Calculated properties

Calculations on ScMg2Zn [F-43m] with r²SCAN yield a density of 3.38 g/cm³, an energy above competing phases of 57 meV/atom, a cohesive energy of 2.37 eV/atom and a states at Fermi level of 0.42 per eV per atom.
With r²SCAN, we obtain for NiAs-type TiS a density of 4.48 g/cm³, an energy above competing phases of 65 meV/atom, a cohesive energy of 5.40 eV/atom and a states at Fermi level of 0.71 per eV per atom. In experiments on it, the density is 4.57 g/cm³ (x-ray).
With r²SCAN, we obtain for tetragonal Ag₃Cl₂F [No. 139] a density of 5.94 g/cm³, an energy above competing phases of 15 meV/atom and a cohesive energy of 2.81 eV/atom.
With r²SCAN, we obtain for tetragonal Nd₄ZnS₃ [No. 139] a density of 6.20 g/cm³, an energy above competing phases of -2 meV/atom and a states at Fermi level of 0.34 per eV per atom.